DFT results

transition-state theory on HSE06-D3(BJ)//r2SCAN+rVV10 run on otherwise hydrogen-covered germanium (001)-(2×1) surface, reaction SiH2Cl* + H* → SiH2* + HCl(g) (elimination from an adsorbed fragment; the group's Cl leaves with the other site's H) at neighbouring atoms of two dimers in one row (Ge-SiH2Cl and Ge-H), 2.56 nm² supercell (remark: not checked against measurements; the products lie above the transition state) finished: log10 k (s⁻¹) for barrier crossing from the initial state of the path, 300 °C = -9.3, log10 k (s⁻¹) for barrier crossing from the initial state of the path, 400 °C = -5.9, log10 k (s⁻¹) for barrier crossing from the initial state of the path, 500 °C = -3.4
transition-state theory on HSE06-D3(BJ)//r2SCAN+rVV10 run on H-covered Si(001)-2×1, reaction SiH3CH3(g) + H* → SiH2CH3* + H2(g) (exchange with a surface group; the two bonds swap partners) at a surface Ge atom next to Si, 2.36 nm² cell (remark: not checked against measurements) finished: log10 surface reaction rate constant (s⁻¹, from the adsorbed state, 800 °C) = 3.6